Calculated properties

r2SCAN+rVV10 gives N/F co-substituted anatase TiO$_{2}$ with 1 N and 1 F on the O sublattice per 16 f.u. (most stable arrangement identified, unstressed, Pmm2 (No. 25)) (remark: not checked against measurements) a largest displacement of N from its ideal site of 0.01 Å.